Calculated properties

hybrid DFT (HSE06) gives a P dopant on an O site (PO) in MgO (zero net charge, N↑ − N↓ = 1) a P–Mg distance to the 6 nearest Mg neighbors of 2.28 Å and a harmonic phosphorus–magnesium stretch constant for the 6 closest magnesium atoms of 9.6 eV/Å².